We ran rSCAN on Fe2Co2Al7 (space group C2/m) and found that its density of electronic states g(E) within roughly 0.4 eV on either side of the Fermi level is 0.379 states/eV per atom, its spin polarisation of the electronic states near the Fermi level is -30.84 % and its maximum local spin moment is 1.998 μ_B.
When ordered Mg0.25Zn0.75HfN2 (space group #5) is calculated with r²SCAN (remark: doubtful), the hole effective mass (harmonic mean over directions) is 1.825 m_0.
When SbTeBr (space group #156) is calculated with MACE-MPA-0+D3(BJ) (machine-learned potential), the volume per atom is 33.8 Å³ per atom.
When PdCdCu3 (space group #15) is calculated with HSE, the theoretical energy gap is 0.00 eV.
We ran DFT-LDA on tantalum dioxide (TaO2) (space group #164) and found that its density of electronic states g(E) within roughly 0.2 eV on either side of the Fermi level is 0.666 states/eV per atom and its Fermi-surface average of v_F is 3.286 10⁵ m/s.
When VPt2Al4 (space group #166) is calculated with GGA-PBEsol (remark: not the ground state), the volume per atom is 15.3 Å³ per atom.
We ran r²SCAN on cadmium aluminate (CdAl2O4) (space group #74) and found that its m_e* is 0.32 m_0.
When Sr2CrTaO6 (space group #127) is calculated with r2SCANh (remark: not the ground state), the strong optical absorption onset E_onset at 10 μm⁻¹ is 4.475 eV, the R at 589 nm is 13.35 %, the refractive index at 589 nm is 2.151, the optical extinction coefficient at a wavelength of 589 nm is 0.001, the refractive index at 193 nm is 2.624 and the optical extinction coefficient at a wavelength of 193 nm is 0.770.